Simulation summary

Q: What does r2SCAN meta-GGA give for an O atom (bonded to 1 In, 1 Ga and 1 Zn; 3.89 Å from the defect) at interstitial H (charge -1; as a hydroxyl; nearest metals Ga at 2.4 Å, Ga at 2.5 Å, Ga at 2.6 Å, Ga at 3.0 Å and In at 3.1 Å) in amorphous In-Ga-Zn-O (In:Ga:Zn = 1:4:1) (remark: not checked against measurements; a learned potential made the glass; metals trap two of the electrons, and in HSE06 such forms are almost never as stable as charge +1; without the cell's charged background, about 0.2 eV higher per unit of positive charge; with the core hole its sign may differ)?
A: The initial-state O 1s binding-energy shift (relative to its element's mean in the defect-free film) is -0.38 eV and the initial-state O 1s binding-energy shift (relative to the same atom without the defect) is -0.20 eV.

Task: estimate the rev-vdW-DF2 result for subsurface interstitial Cl under the Si-terminated C49-TiSi2(021) surface (axes a < c < b, 1.2 Cl atoms/nm², most stable site up to 2.37 Å deep) (remark: the real surface would probably be partly covered by its own adatoms; metastable, as a structure with a displaced host atom lies over 1 eV lower).
Answer: largest displacement of a host atom 1.15 Å and strain energy of the host lattice 3.97 eV

Q: What does PBEsol on HSE06 geometries give for interstitial Cr in diamond-cubic Ge in Fd-3m (at the measured lattice, charge +1, spin 5/2, about Td symmetry, nucleus: Ge with 4 Ge at 2.45 Å, 6.19 Å from the atom with the most spin, mean of 12 alike) (remark: the isotropic part lacks core polarization)?
A: The isotropic ⁷³Ge hyperfine coupling a is -0.75 MHz and the axial ⁷³Ge hyperfine coupling b (A∥ = a + 2b) is -0.03 MHz.

Q: What does PBEsol on HSE06 geometries give for the complex formed by a S dopant on an O site and a Zr dopant on a Si site in alpha-quartz SiO2 in P3_221 (charge +3, spin 1/2, about C1 symmetry, nucleus: S with 1 O at 1.58 Å and 1 Si at 2.34 Å, part of the defect and with the most spin) (remark: the sign means little, as η is near 1)?
A: The quadrupole coupling eQVzz/h of ³³S is 34.1 MHz.

Q: What does RPBE give for the molybdenum silicide MoSi2 in P6_222 (C40 structure, (11-21)[1-100] shear, all other stress components relaxed) (remark: the same calculation in r2SCAN missed its lab check; treated as a metal, though r2SCAN gives it a small gap)?
A: The ideal shear strength (first peak of the true stress) is 21.0 GPa.

Task: estimate the RPBE//r²SCAN+rVV10 result for the removal of one surface atom as GaBr3(g) on initially bare GaN(10-10), after adsorbing 3.0 HBr per nm² (0.99 nm² cell) (remark: not checked against measurements; an upper bound).
Answer: removal energy (at the easiest site found, with any ligands taken from the surface) 6.08 eV

Q: What does r²SCAN+rVV10 give for one Kr atom in MgAl2O4 (amorphous) (at the minimum-energy site of one simulation cell, centre 1.63 Å from the closest atom of the guest-free glass, closest contact Kr···O = 2.63 Å) (remark: not checked against measurements; a learned potential made the glass; bonds of the glass change)?
A: The solution energy (from the free gas, negative if bound) is 2.74 eV and the zero-point correction to the solution energy is 0.03 eV.

Q: What does rev-vdW-DF2 give for the band of the bend of OH bonded to Ga (the higher in wavenumber of 2 such; one mode per cell) at the reacting site before the step O-HfCl3* + H2O → O-HfCl2(OH)* + HCl (earlier: HfCl4 binds at O-H and loses Cl as HCl) on amorphous InGaZnO4 slab bearing 6.9 OH per square nanometer of surface (supercell cross-section 1.2 nm²) (remark: not checked against measurements; one small patch, and a learned potential made the glass; other bonds also changed, which the equation doesn't show)?
A: The infrared intensity (per cell, field normal to the surface) is 13 km/mol.

Task: estimate the r²SCAN on r²SCAN+rVV10 geometries result for a surface N atom (bonded to 2 Si, and to Ru of the adsorbate; 0.2 Å below the adsorbate-free surface's top heavy atom) beside intact adsorbed RuCp2 on bare β-Si3N4 (0001) surface (θ = 0.67 nm⁻²) (remark: the surface is metastable, as it has a lower form; partly dissociated, with a bond stretched by over 18%).
Answer: Bader charge of N (ground state) -2.05 e and Bader charge of N (with the core hole, counting its charge) -1.62 e

Q: What does r2SCAN meta-GGA give for an In atom (with a share of the trapped electrons; neighbours O at 2.11, 2.14, 2.23 and 2.51 Å; nearest metal Zn at 2.83 Å; 1.56 Å from the defect) at an O vacancy with one H 3.3 Å away (charge -1; as H on metal; the missing O was bonded to 2 In and 2 Zn; the metals nearest to the vacant site are In at 1.6 Å, Zn at 1.8 Å, Zn at 2.0 Å, Zn at 2.3 Å and Zn at 3.6 Å) in amorphous In-Ga-Zn oxide (In:Ga:Zn = 5:1:6) (remark: such values missed their lab check, which had only other elements; a learned potential made the glass; it may ionize in a larger cell; metals trap two of the electrons, and in HSE06 such forms are almost never as stable as charge +1)?
A: The quadrupole coupling C_Q of ¹¹⁵In is 275 MHz and the field-gradient asymmetry η is 0.51.

Q: What does PBE0-D3(BJ)//ωB97X-D3(BJ) give for the gas-phase addition Mo((CH3)3CN)2Cl2 + HI → Mo((CH3)3CNH)((CH3)3CN)Cl2I (remark: not checked against measurements)?
A: The activation enthalpy at 298 K (from separated reactants, singlet path) is -7.3 kJ/mol.

Q: What does r²SCAN on HSE06 geometries give for the complex formed by a Li dopant on an Al site and interstitial H in wurtzite AlN in P6_3mc (charge +1, spin 1, about Cs symmetry, nucleus: Al with 4 N at 1.87 to 1.90 Å, 1.9 Å from the atom with the most spin, mean of 4 alike) (remark: the ground state is unsure; the isotropic part lacks core polarization)?
A: The isotropic ²⁷Al hyperfine coupling a is -13.6 MHz and the axial ²⁷Al hyperfine coupling b (A∥ = a + 2b) is 0.43 MHz.

Task: estimate the GGA-PBEsol result for H diffusion along the Cu(111)/O-terminated α-quartz SiO2(0001) coincidence interface (4:1 coincidence cell, rotation angle 0°, SiO2 strained by 2.8% and 2.8%) (remark: the same calculation in r2SCAN missed its lab check; an idealized interface).
Answer: activation energy including any defect formation (along [-101]) 1.44 eV, activation energy including any defect formation (along [1-21]) 1.46 eV, activation energy in the easiest direction minus the bulk's 1.04 eV and activation energy in the easiest direction minus the bulk's, plus the segregation energy -0.14 eV

Task: estimate the HSE06 (partly with r²SCAN force constants) + T-matrix and Boltzmann transport result for a B dopant on a Zr site in monoclinic ZrO2 in P2_1/c (q = -1, B relaxed into a vacancy–B_i-like complex, phonon–electron scattering omitted, n_def = 1 × 10^20 cm^-3) (remark: the same calculation in r2SCAN missed its lab check on dopants that give free carriers; the defect's scattering is probably a little low; the host's anharmonic force constants fit less well than usual).
Answer: mean phonon-defect scattering rate (1.5 THz) 7.3 ns⁻¹ and mean phonon-defect scattering rate (3 THz) 110 ns⁻¹

Task: estimate the r²SCAN-D4//ωB97X-D3(BJ) result for the gas-phase insertion SiH(CH3)3 + SiF2 → CH3Si(CH3)2SiHF2.
Answer: reaction enthalpy at 298 K -139.2 kJ/mol

Task: estimate the r²SCAN+rVV10//rev-vdW-DF2 result for the reaction Ir(MeCp)(chd)* → Ir(chd)* + (MeCp)* on Ir(211) precovered with 7.7 CO per nm² (1.82 nm² cell, chd: 1,3-cyclohexadiene) (remark: the same calculation in rev-vdW-DF2 missed its lab check on clean surfaces' barriers; any barrier to entering the layer is left out).
Answer: energy of the transition state relative to the gas-phase reactant -2.22 eV

Task: estimate the r²SCAN+rVV10 result for the band of the Si-O stretch of OH bonded to Si (mixed with the motion of the slab's own bonds; the lower in wavenumber of 2 such; 7 modes per cell) at the reacting site before the step O-H* + HfCl4 → O-HfCl3* + HCl on Si(111), with one OH on each top Si atom (1.2 nm² cell) (remark: an idealized termination).
Answer: harmonic wavenumber of the band's lowest mode 792 cm-1 and harmonic wavenumber of the band's highest mode 809 cm-1

Q: What does r²SCAN+rVV10 give for a free-standing (0001) film of 4 cation layers cut from hexagonal (P-3m1) La2O3 (indexed on a 3.9 × 3.9 × 6.1 Å cell, 2×2 cell, with 3 HF taken up on each face per 53 Å² cell) (remark: not checked against measurements; the film left that phase as it relaxed, and what it became depends on the search; the phase may yet survive in DFT; sensitive to the arrangement of H; the k-mesh can miss a band edge)?
A: The ionisation energy (mean of both faces) is 5.05 eV, the electron affinity (mean of both faces) is 0.83 eV and the calculated band gap (counting any surface states) is 4.22 eV.

Task: estimate the LAK on r²SCAN geometries result for an O atom (bonded to 1 In, 1 Ga and 2 Zn; 3.01 Å from the defect) at an O vacancy with one H 4.8 Å away (charge -1; as H on metal; the missing O was bonded to 1 In and 2 Zn; the metals nearest to the vacant site are In at 1.4 Å, Zn at 2.0 Å, Zn at 2.5 Å, Zn at 3.1 Å and Zn at 3.3 Å) in amorphous In-Ga-Zn-O (In:Ga:Zn = 1:1:2) (remark: such values missed their lab check; a learned potential made the glass; metals trap two of the electrons, and in HSE06 such forms are almost never as stable as charge +1).
Answer: quadrupole coupling C_Q of ¹⁷O -2.58 MHz

Task: estimate the r²SCAN ΔSCF on HSE06 geometries result for an N atom (bonded to 3 Si at 1.72 to 1.73 Å; 2.8 Å from the defect's centre; 3.5 Å into the amorphous Si3N4 from the interface at the Ga face (0001) of GaN) at an N vacancy (charge +3; 5.1 Å into the amorphous Si3N4 from the interface at the Ga face (0001) of GaN) in a stack of slab of GaN with Si3N4-covered polar faces (remark: atoms' shifts narrowly missed their lab check; one small model of the interface; includes a wider rearrangement of the stack; a lower structure may be missing).
Answer: core-level N 1s binding-energy shift (relative to the same atom without the defect) 1.11 eV

Task: estimate the r²SCAN + transition-state theory with r²SCAN vibrations result for tungsten–silicon divacancy in tungsten silicide WSi2 in I4/mmm (remark: this method missed its lab check on diffusion in compounds; a lower path may exist; uses lower magnetic states in which it wasn't relaxed; an unusually large prefactor, for which the harmonic approximation is untested).
Answer: log10 of the defect's own diffusion coefficient in cm²/s at 300 °C (along c) -49.4

Q: What does r²SCAN on HSE06 geometries give for the complex formed by an As-on-Ga antisite and a Ga-on-As antisite in zinc-blende GaAs (charge +1, spin 1/2, about Cs symmetry, nucleus: As with 4 Ga at 2.45 to 2.46 Å, 3.97 Å from the atom with the most spin, mean of 2 alike) (remark: probably depends on the cell's size; sensitive to the k-mesh; the isotropic part lacks core polarization; in a test radical the isotropic part was over 25% off the all-electron value)?
A: The isotropic ⁷⁵As hyperfine coupling a is 9.19 MHz and the axial ⁷⁵As hyperfine coupling b (A∥ = a + 2b) is 8.83 MHz.

Task: estimate the HISS result for an O vacancy with added F near the interface of amorphous ZrO2 on amorphous Al2O3 (1.9 Å into the amorphous Al2O3 from interface 1) (remark: one site in one model; includes a wider rearrangement of the stack; not checked against measurements).
Answer: binding energy (positive if bound) relative to a free F atom (charge +1 before and after) 7.73 eV and binding energy (positive if bound) relative to a free F atom (Fermi level at the CBM of amorphous ZrO2) 5.47 eV

Q: What does RPBE//r²SCAN+rVV10 give for the reaction NH3(g) → N(surface) + 3/2 H2(g) on initially unpassivated rhodium (111) surface with nitrogen adsorbed to an areal density of 4.0 atoms/nm² (0.75 nm^2 surface supercell) (remark: r2SCAN+rVV10 missed its lab check; its electronic state is in doubt; r2SCAN+rVV10's magnetism here may be an artefact)?
A: The mean reaction energy (from zero up to this coverage) is 0.86 eV.

Q: What does r²SCAN+rVV10//rev-vdW-DF2 give for H atom adsorbed on Mo(321) at a NH precoverage of 14.4 nm⁻² (cell cross-section 1.11 nm^2) (remark: the same calculation in rev-vdW-DF2 missed its lab check on clean surfaces; the search may have missed a lower arrangement of the layer)?
A: The formation energy (against H2(g)) is -0.88 eV and the change in adsorption energy from the clean surface (positive if weaker) is 0.02 eV.

Task: estimate the HSE06 on r²SCAN+rVV10 geometries result for perovskite-type SrZrO3 in which 1 Sr are replaced by Bi and 1 Sr by K, per 8 formula units (stress-free P1 structure, lowest-energy arrangement identified) (remark: not checked against measurements; functionals give different space groups).
Answer: calculated band gap 5.05 eV

Q: What does LAK on r²SCAN geometries give for a Zn atom (bonded to 4 O; 3.93 Å from the defect) at an O vacancy (charge +2; the missing O was bonded to 3 In; nearest metals In at 1.9 Å, In at 2.2 Å, In at 2.5 Å, In at 3.0 Å and In at 3.2 Å) in a-In-Zn-O (cation ratio In:Zn = 2:1) (remark: such values missed their lab check; a learned potential made the glass)?
A: The quadrupole coupling C_Q of ⁶⁷Zn is -12.9 MHz.

Task: estimate the r²SCAN+rVV10 result for a C atom (bonded to H and 3 F) of intact adsorbed CHF3 on amorphous HfO2 with 6.7 F per nm² (coverage 0.84 per nm²) (remark: one small patch, and a learned potential made the glass; the surface is metastable, as it has a lower form).
Answer: bond length C-H 1.09 Å, shortest bond length C-F 1.32 Å, longest bond length C-F 1.38 Å and height above the adsorbate-free surface's top heavy atom -1.2 Å

Q: What does ωB97X-D3(BJ) give for the transition state of the gas-phase ligand exchange SiH(N(CH3)2)3 + Al(CH3)3 → SiH(CH3)(N(CH3)2)2 + Al(N(CH3)2)(CH3)2 (singlet reaction channel)?
A: The Al-N distance (forming bond) is 1.85 Å and the Al-N Mayer bond order (forming bond) is 0.78.

Q: What does rev-vdW-DF2 give for the surface reaction TiCl4* + H* ⟶ TiCl3* + HCl* on the Si/Ti-terminated Ti5Si3(0001) slab (remark: this method puts whole depositions too far uphill; the program warned about an electronic state)?
A: The reaction energy (each species adsorbed separately) is 1.40 eV.

Task: estimate the LC-ωPBE-D3(BJ)/SMD//B3LYP-D4 result for acid hydrolytic scission of the B–N bond in B(NH2)2–NHB(NH2)2 by H3O⁺ in water (boron nitride cluster model) (explicit solvation by 3 further H2O, 1 mol dm⁻³ etchant, by an associative mechanism) (remark: this method missed its lab check; in ωB97M-V/SMD it lies below a neighboring minimum, so is no barrier from that side).
Answer: Gibbs energy of the fourth transition state relative to the separated reactants (H transfer, 25 °C) -37.9 kJ/mol and Gibbs energy of the fifth transition state relative to the separated reactants (H transfer, 25 °C) -37.7 kJ/mol

Q: What does rev-vdW-DF2 give for N migration (outward) at NiSi2(111) (Si termination) (5.9 N/nm² adlayer (3/cell), weakest-bound atom, 2.58–5.16 Å deep → subsurface ≤ 2.58 Å deep, most stable site of each range, rest on the surface) (remark: not checked against measurements; the layer reconstructs the surface, and other reconstructions may be lower; a whole plane shifted sideways, so it may depend on the slab's size; not the effective barrier, as the route passes a lower minimum that would trap the atom)?
A: The energy of the saddle point relative to the starting site (without zero-point energy) is 0.50 eV.